{"compound": "CdSiSeTe2", "space_group": "R3m, No. 160", "system": "two-dimensional crystal, 1-layer slab", "method": "optB88-vdW", "computed energy gap [eV]": 0.00}